First-principles data

Within PET-OMat-S (machine-learned potential), Ga4PN3 (space group No. 215) is found to have a volume of 13.8 Å³ per atom.
AlGaNP (space group No. 8) (-2% biaxial strain in the (010) plane) was studied in PBE, where its volume equals 15.1 Å³ per atom.
Sn3STe2 (space group No. 164) was studied in PET-OMAD-S (machine-learned potential), where its volume equals 28.3 Å³ per atom.
PrCeH4 (space group No. 166) was studied in PET-OMat-S (machine-learned potential), where its volume equals 13.9 Å³ per atom.